Relaxed structures from a DFT study of CCH2CHCC adsorbed on Ir(100)

They can include metastable forms and reference structures, such as a clean host or a free molecule. Learned potentials proposed many of the starting structures, and made any amorphous part.

A slab (C5H3Ir80), relaxed in rev-vdW-DF2 with the first 48 atoms held:
88
Lattice="10.9144 0 0 0 10.9144 0 0 0 25" pbc="T T F"
Ir 0 0 6
Ir 2.729 0 6
Ir 5.457 0 6
Ir 8.186 0 6
Ir 0 2.729 6
Ir 2.729 2.729 6
Ir 5.457 2.729 6
Ir 8.186 2.729 6
Ir 0 5.457 6
Ir 2.729 5.457 6
Ir 5.457 5.457 6
Ir 8.186 5.457 6
Ir 0 8.186 6
Ir 2.729 8.186 6
Ir 5.457 8.186 6
Ir 8.186 8.186 6
Ir 1.364 1.364 7.929
Ir 4.093 1.364 7.929
Ir 6.822 1.364 7.929
Ir 9.55 1.364 7.929
Ir 1.364 4.093 7.929
Ir 4.093 4.093 7.929
Ir 6.822 4.093 7.929
Ir 9.55 4.093 7.929
Ir 1.364 6.822 7.929
Ir 4.093 6.822 7.929
Ir 6.822 6.822 7.929
Ir 9.55 6.822 7.929
Ir 1.364 9.55 7.929
Ir 4.093 9.55 7.929
Ir 6.822 9.55 7.929
Ir 9.55 9.55 7.929
Ir 0 0 9.859
Ir 2.729 0 9.859
Ir 5.457 0 9.859
Ir 8.186 0 9.859
Ir 0 2.729 9.859
Ir 2.729 2.729 9.859
Ir 5.457 2.729 9.859
Ir 8.186 2.729 9.859
Ir 0 5.457 9.859
Ir 2.729 5.457 9.859
Ir 5.457 5.457 9.859
Ir 8.186 5.457 9.859
Ir 0 8.186 9.859
Ir 2.729 8.186 9.859
Ir 5.457 8.186 9.859
Ir 8.186 8.186 9.859
Ir 1.362 1.363 11.822
Ir 4.089 1.373 11.81
Ir 6.825 1.36 11.82
Ir 9.546 1.365 11.829
Ir 1.365 4.087 11.809
Ir 4.08 4.108 11.79
Ir 6.821 4.103 11.806
Ir 9.56 4.095 11.795
Ir 1.37 6.827 11.812
Ir 4.09 6.823 11.806
Ir 6.824 6.811 11.814
Ir 9.569 6.807 11.792
Ir 1.368 9.547 11.823
Ir 4.096 9.54 11.823
Ir 6.813 9.55 11.828
Ir 9.54 9.554 11.831
Ir 2.725 0.003 13.633
Ir 2.731 2.741 13.634
Ir 10.913 2.739 13.638
Ir 8.205 5.442 13.626
Ir 0.005 5.454 13.631
Ir 2.727 5.456 13.631
Ir 5.442 5.451 13.631
Ir 2.741 8.176 13.643
Ir 10.912 8.169 13.634
Ir 0.024 10.911 13.639
Ir 5.373 0.017 13.719
Ir 8.214 2.746 13.744
Ir 5.424 2.768 13.728
Ir 8.21 8.154 13.705
Ir 5.444 8.182 13.776
Ir 8.299 10.868 13.809
C 6.804 1.933 14.847
C 6.848 8.507 15.042
C 6.704 0.558 15.174
C 7.586 10.638 15.915
C 7.107 9.241 16.308
H 8.293 0.201 16.602
H 7.903 8.726 16.871
H 6.21 9.309 16.949

A slab (C5H3Ir80), relaxed in rev-vdW-DF2 with the first 48 atoms held:
88
Lattice="10.9144 0 0 0 10.9144 0 0 0 25" pbc="T T F"
Ir 0 0 6
Ir 2.729 0 6
Ir 5.457 0 6
Ir 8.186 0 6
Ir 0 2.729 6
Ir 2.729 2.729 6
Ir 5.457 2.729 6
Ir 8.186 2.729 6
Ir 0 5.457 6
Ir 2.729 5.457 6
Ir 5.457 5.457 6
Ir 8.186 5.457 6
Ir 0 8.186 6
Ir 2.729 8.186 6
Ir 5.457 8.186 6
Ir 8.186 8.186 6
Ir 1.364 1.364 7.929
Ir 4.093 1.364 7.929
Ir 6.822 1.364 7.929
Ir 9.55 1.364 7.929
Ir 1.364 4.093 7.929
Ir 4.093 4.093 7.929
Ir 6.822 4.093 7.929
Ir 9.55 4.093 7.929
Ir 1.364 6.822 7.929
Ir 4.093 6.822 7.929
Ir 6.822 6.822 7.929
Ir 9.55 6.822 7.929
Ir 1.364 9.55 7.929
Ir 4.093 9.55 7.929
Ir 6.822 9.55 7.929
Ir 9.55 9.55 7.929
Ir 0 0 9.859
Ir 2.729 0 9.859
Ir 5.457 0 9.859
Ir 8.186 0 9.859
Ir 0 2.729 9.859
Ir 2.729 2.729 9.859
Ir 5.457 2.729 9.859
Ir 8.186 2.729 9.859
Ir 0 5.457 9.859
Ir 2.729 5.457 9.859
Ir 5.457 5.457 9.859
Ir 8.186 5.457 9.859
Ir 0 8.186 9.859
Ir 2.729 8.186 9.859
Ir 5.457 8.186 9.859
Ir 8.186 8.186 9.859
Ir 1.351 1.359 11.807
Ir 4.092 1.366 11.773
Ir 6.827 1.366 11.825
Ir 9.551 1.369 11.831
Ir 1.36 4.102 11.803
Ir 4.103 4.089 11.806
Ir 6.819 4.084 11.823
Ir 9.535 4.1 11.796
Ir 1.368 6.816 11.818
Ir 4.099 6.813 11.813
Ir 6.82 6.816 11.815
Ir 9.549 6.824 11.804
Ir 1.362 9.538 11.821
Ir 4.102 9.549 11.808
Ir 6.838 9.547 11.811
Ir 9.563 9.56 11.829
Ir 8.184 2.74 13.643
Ir 2.733 5.44 13.63
Ir 5.459 5.451 13.639
Ir 8.186 5.459 13.636
Ir 10.904 5.466 13.63
Ir 2.744 8.158 13.618
Ir 5.47 8.181 13.633
Ir 8.187 8.179 13.637
Ir 10.91 8.171 13.64
Ir 8.196 10.909 13.642
Ir 5.469 0.014 13.677
Ir 5.427 2.701 13.72
Ir 10.872 2.78 13.732
Ir 2.822 10.826 13.749
Ir 2.758 2.732 13.782
Ir 10.898 10.868 13.786
C 4.136 1.358 14.771
C 1.277 1.924 14.845
C 1.343 0.566 15.244
C 2.51 0.01 15.879
C 3.7 0.95 16.188
H 2.454 9.951 16.37
H 4.494 0.384 16.698
H 3.43 1.815 16.818

A slab (C5H3Ir80), relaxed in rev-vdW-DF2 with the first 48 atoms held:
88
Lattice="10.9144 0 0 0 10.9144 0 0 0 25" pbc="T T F"
Ir 0 0 6
Ir 2.729 0 6
Ir 5.457 0 6
Ir 8.186 0 6
Ir 0 2.729 6
Ir 2.729 2.729 6
Ir 5.457 2.729 6
Ir 8.186 2.729 6
Ir 0 5.457 6
Ir 2.729 5.457 6
Ir 5.457 5.457 6
Ir 8.186 5.457 6
Ir 0 8.186 6
Ir 2.729 8.186 6
Ir 5.457 8.186 6
Ir 8.186 8.186 6
Ir 1.364 1.364 7.929
Ir 4.093 1.364 7.929
Ir 6.822 1.364 7.929
Ir 9.55 1.364 7.929
Ir 1.364 4.093 7.929
Ir 4.093 4.093 7.929
Ir 6.822 4.093 7.929
Ir 9.55 4.093 7.929
Ir 1.364 6.822 7.929
Ir 4.093 6.822 7.929
Ir 6.822 6.822 7.929
Ir 9.55 6.822 7.929
Ir 1.364 9.55 7.929
Ir 4.093 9.55 7.929
Ir 6.822 9.55 7.929
Ir 9.55 9.55 7.929
Ir 0 0 9.859
Ir 2.729 0 9.859
Ir 5.457 0 9.859
Ir 8.186 0 9.859
Ir 0 2.729 9.859
Ir 2.729 2.729 9.859
Ir 5.457 2.729 9.859
Ir 8.186 2.729 9.859
Ir 0 5.457 9.859
Ir 2.729 5.457 9.859
Ir 5.457 5.457 9.859
Ir 8.186 5.457 9.859
Ir 0 8.186 9.859
Ir 2.729 8.186 9.859
Ir 5.457 8.186 9.859
Ir 8.186 8.186 9.859
Ir 1.355 1.366 11.795
Ir 4.093 1.374 11.807
Ir 6.834 1.379 11.79
Ir 9.55 1.359 11.809
Ir 1.345 4.078 11.792
Ir 4.09 4.082 11.814
Ir 6.824 4.094 11.806
Ir 9.544 4.098 11.812
Ir 1.374 6.825 11.831
Ir 4.101 6.82 11.828
Ir 6.818 6.811 11.822
Ir 9.547 6.817 11.823
Ir 4.09 9.545 11.82
Ir 9.552 9.549 11.822
Ir 1.368 9.55 11.829
Ir 6.825 9.559 11.81
Ir 0.001 0.01 13.638
Ir 8.183 0.012 13.634
Ir 2.71 2.713 13.626
Ir 5.473 2.722 13.631
Ir 8.187 2.727 13.631
Ir 10.909 2.725 13.631
Ir 0.002 5.44 13.634
Ir 8.173 5.447 13.643
Ir 8.189 8.188 13.633
Ir 10.89 8.182 13.638
Ir 2.7 0.017 13.744
Ir 5.489 0.038 13.728
Ir 2.705 5.425 13.704
Ir 5.542 8.202 13.719
Ir 5.47 5.453 13.776
Ir 2.615 8.138 13.81
C 4.11 10.115 14.847
C 4.066 5.778 15.042
C 4.209 8.741 15.173
C 3.326 7.906 15.915
C 3.804 6.509 16.309
H 2.62 8.385 16.602
H 3.004 5.992 16.864
H 4.698 6.572 16.955

A slab (C5H3Ir80), relaxed in rev-vdW-DF2 with the first 48 atoms held:
88
Lattice="10.9144 0 0 0 10.9144 0 0 0 25" pbc="T T F"
Ir 0 0 6
Ir 2.729 0 6
Ir 5.457 0 6
Ir 8.186 0 6
Ir 0 2.729 6
Ir 2.729 2.729 6
Ir 5.457 2.729 6
Ir 8.186 2.729 6
Ir 0 5.457 6
Ir 2.729 5.457 6
Ir 5.457 5.457 6
Ir 8.186 5.457 6
Ir 0 8.186 6
Ir 2.729 8.186 6
Ir 5.457 8.186 6
Ir 8.186 8.186 6
Ir 1.364 1.364 7.929
Ir 4.093 1.364 7.929
Ir 6.822 1.364 7.929
Ir 9.55 1.364 7.929
Ir 1.364 4.093 7.929
Ir 4.093 4.093 7.929
Ir 6.822 4.093 7.929
Ir 9.55 4.093 7.929
Ir 1.364 6.822 7.929
Ir 4.093 6.822 7.929
Ir 6.822 6.822 7.929
Ir 9.55 6.822 7.929
Ir 1.364 9.55 7.929
Ir 4.093 9.55 7.929
Ir 6.822 9.55 7.929
Ir 9.55 9.55 7.929
Ir 0 0 9.859
Ir 2.729 0 9.859
Ir 5.457 0 9.859
Ir 8.186 0 9.859
Ir 0 2.729 9.859
Ir 2.729 2.729 9.859
Ir 5.457 2.729 9.859
Ir 8.186 2.729 9.859
Ir 0 5.457 9.859
Ir 2.729 5.457 9.859
Ir 5.457 5.457 9.859
Ir 8.186 5.457 9.859
Ir 0 8.186 9.859
Ir 2.729 8.186 9.859
Ir 5.457 8.186 9.859
Ir 8.186 8.186 9.859
Ir 9.547 1.348 11.811
Ir 1.366 1.358 11.825
Ir 4.084 1.367 11.824
Ir 6.816 1.366 11.815
Ir 1.365 4.094 11.774
Ir 4.088 4.083 11.806
Ir 6.813 4.087 11.812
Ir 9.549 4.084 11.808
Ir 1.359 6.835 11.808
Ir 4.102 6.825 11.803
Ir 6.816 6.818 11.818
Ir 9.538 6.824 11.821
Ir 1.369 9.549 11.831
Ir 9.56 9.537 11.829
Ir 4.101 9.565 11.796
Ir 6.824 9.551 11.803
Ir 2.74 0.002 13.644
Ir 5.459 0 13.636
Ir 5.452 2.727 13.639
Ir 8.181 2.716 13.633
Ir 8.158 5.442 13.618
Ir 5.44 5.452 13.63
Ir 5.466 8.197 13.63
Ir 8.171 8.19 13.64
Ir 8.179 10.913 13.637
Ir 10.909 10.904 13.642
Ir 0.014 2.717 13.676
Ir 2.701 2.758 13.719
Ir 2.779 8.228 13.731
Ir 2.732 5.427 13.784
Ir 10.824 5.363 13.75
Ir 10.868 8.203 13.786
C 1.356 4.05 14.77
C 1.926 6.908 14.845
C 0.568 6.843 15.244
C 0.011 5.676 15.881
C 0.951 4.485 16.188
H 9.953 5.732 16.375
H 0.382 3.692 16.698
H 1.817 4.751 16.818
